DFT results

With HSE06, we obtain for an Al atom (bonded to 5 O at 1.74 to 1.90 Å; 2.5 Å from the defect's centre; 4.8 Å into the amorphous Al2O3 from the interface) at an O vacancy (charge +2; 3.7 Å into the amorphous Al2O3 from the interface) in a stack of amorphous Al2O3/amorphous SiO2 heterostructure (remark: one small model of the interface; includes a wider rearrangement of the stack) an IAO partial charge on Al in the ground state of 1.33 e.